Simulation summary

- Ag$_{2}$TeF$_{6}$ (space group R$\bar{3}$, #148): HSE06+D3(BJ) lowest ω$_{opt}$(Γ) (< 0 if imaginary) -202.9 cm⁻¹
- Cu$_{2}$LiRbBr$_{4}$ (space group I222, #23): PBEsol lowest ω$_{opt}$(Γ) (< 0 if imaginary) 24.77 cm⁻¹, average ε$_{∞}$ 3.532, n$_{avg}$ (long-wavelength limit, mean over directions) 1.879
- Cu$_{2}$LiKBr$_{4}$ (space group I222, #23): r²SCAN lowest ω$_{opt}$(Γ) (< 0 if imaginary) 35.90 cm⁻¹
- IrFe$_{3}$ (space group Pm$\bar{3}$n, #223): PBEsol lowest ω$_{opt}$(Γ) (< 0 if imaginary) 102.2 cm⁻¹
- tetragonal zircon BiVO4 (space group I41/amd), -0.8% uniaxial strain along [100]: r²SCAN lowest ω$_{opt}$(Γ) (< 0 if imaginary) 65.41 cm⁻¹
- cubic WO$_{3}$, +2.25% shear, axes [001] and [110]: CHGNet 0.3.0 (machine-learned potential) lowest ω$_{opt}$(Γ) (< 0 if imaginary) -176.9 cm⁻¹
- WHf$_{4}$ (space group I4/m, #87): LDA lowest ω$_{opt}$(Γ) (< 0 if imaginary) 63.55 cm⁻¹
- PtCo$_{2}$Nb (space group Fm$\bar{3}$m, #225): r²SCAN lowest ω$_{opt}$(Γ) (< 0 if imaginary) 151.8 cm⁻¹
- V3WGa2C2 (space group P3m1): PET-OMat-S (machine-learned potential) lowest ω$_{opt}$(Γ) (< 0 if imaginary) 85.74 cm⁻¹
- Zn$_{2}$Cd$_{2}$SeTe$_{3}$ (space group Pmm2, #25): Stillinger-Weber (force field) lowest ω$_{opt}$(Γ) (< 0 if imaginary) 55.82 cm⁻¹
- V$_{2}$SrBa$_{2}$O$_{8}$ (space group R$\bar{3}$m, #166): r²SCAN lowest ω$_{opt}$(Γ) (< 0 if imaginary) -46.52 cm⁻¹, average ε$_{∞}$ 3.652, n$_{avg}$ (long-wavelength limit, mean over directions) 1.911, Δn (n$_{e}$ − n$_{o}$) 0.027
- Lu$_{2}$NO (space group R$\bar{3}$m, #166): MACE-MPA-0 (machine-learned potential) lowest ω$_{opt}$(Γ) (< 0 if imaginary) 114.0 cm⁻¹
- In$_{4}$P$_{3}$Sb (space group R3m, #160): PBEsol lowest ω$_{opt}$(Γ) (< 0 if imaginary) 30.63 cm⁻¹
- In$_{5}$P$_{4}$Sb (space group I$\bar{4}$, #82), in the unit cell of In$_{5}$As$_{4}$Sb: GFN1-xTB (tight binding) lowest ω$_{opt}$(Γ) (< 0 if imaginary) 49.83 cm⁻¹
- Hg$_{4}$CdSe$_{2}$Te$_{3}$ (space group I$\bar{4}$m2, #119): r²SCAN lowest ω$_{opt}$(Γ) (< 0 if imaginary) 14.79 cm⁻¹
- SiGe3 (space group R3m), -1.5% biaxial strain in the (0001) plane: PBEsol lowest ω$_{opt}$(Γ) (< 0 if imaginary) 53.07 cm⁻¹
- KCsH$_{2}$I$_{4}$ (space group I422, #97): HSE06 lowest ω$_{opt}$(Γ) (< 0 if imaginary) 14.14 cm⁻¹
- RbCaBr3 (space group Pm-3m): optB88-vdW lowest ω$_{opt}$(Γ) (< 0 if imaginary) 26.01 cm⁻¹
- HgCd2SSe2 (space group P3m1): PBEsol lowest ω$_{opt}$(Γ) (< 0 if imaginary) 23.82 cm⁻¹
- Ca$_{3}$GeF$_{2}$ (space group Cmcm, #63), in the unit cell of Ca$_{3}$SnF$_{2}$: r²SCAN lowest ω$_{opt}$(Γ) (< 0 if imaginary) 54.20 cm⁻¹
- inverse Heusler CoFe$_{2}$Si, under biaxial strain of +0.75% in the (001) plane: HSE06 (remark: doubtful: the run may have ended in a false, metastable or unconverged electronic or spin state) lowest ω$_{opt}$(Γ) (< 0 if imaginary) -508.4 cm⁻¹
- AgFeCa$_{2}$O$_{6}$ (space group R$\bar{3}$, #148), in the unit cell of Sr$_{2}$FeAgO$_{6}$: CHGNet 0.3.0 (machine-learned potential) lowest ω$_{opt}$(Γ) (< 0 if imaginary) 69.95 cm⁻¹
- MgSeO4 (space group Cmcm): PBEsol lowest ω$_{opt}$(Γ) (< 0 if imaginary) 113.5 cm⁻¹, average κ$_{L}$ at room temperature 7.269 W/m·K, Tr(κ$_{L}$)/3 at room temperature with zero isotopic mass variance 7.357 W/m·K
- Ga$_{3}$BNAs$_{3}$ (space group Amm2, #38): PBEsol lowest ω$_{opt}$(Γ) (< 0 if imaginary) 70.95 cm⁻¹
- CoLaP (space group I4$_{1}$md, #109): r²SCAN (remark: doubtful: a missing or small moment may come from starting with too little spin, or none) lowest ω$_{opt}$(Γ) (< 0 if imaginary) 80.93 cm⁻¹
- InNaS$_{2}$ (space group P3m1, #156): PBEsol (remark: doubtful) lowest ω$_{opt}$(Γ) (< 0 if imaginary) 98.62 cm⁻¹
- Z phase (CrNbN): PBEsol lowest ω$_{opt}$(Γ) (< 0 if imaginary) 139.1 cm⁻¹
- Ti$_{2}$LaKO$_{6}$ (space group P4/mmm, #123): PBEsol lowest ω$_{opt}$(Γ) (< 0 if imaginary) 21.98 cm⁻¹
- GaIn$_{5}$As$_{6}$ (space group C222, #21): r²SCAN lowest ω$_{opt}$(Γ) (< 0 if imaginary) 52.88 cm⁻¹, average κ$_{L}$ at room temperature 15.92 W/m·K, Tr(κ$_{L}$)/3 at room temperature with zero isotopic mass variance 15.95 W/m·K
- PbSnCd$_{2}$As$_{4}$ (space group I$\bar{4}$2m, #121): PBEsol (remark: metallic, and in good metals electrons carry most of the heat; the lattice part leaves out scattering by electrons, so may be too high) lowest ω$_{opt}$(Γ) (< 0 if imaginary) 37.18 cm⁻¹, average κ$_{L}$ at room temperature 6.582 W/m·K, κ$_{L}$ (⊥ c, 300 K) 6.937 W/m·K, κ$_{L}$,c(300 K) 5.872 W/m·K, Tr(κ$_{L}$)/3 at room temperature with zero isotopic mass variance 6.658 W/m·K
- L21-AlNi$_{2}$Ti: r²SCAN lowest ω$_{opt}$(Γ) (< 0 if imaginary) 114.7 cm⁻¹
- Zn$_{3}$MgSe$_{3}$Te (space group Pmm2, #25), in the unit cell of CdZn$_{3}$Se$_{3}$Te: r²SCAN lowest ω$_{opt}$(Γ) (< 0 if imaginary) 51.24 cm⁻¹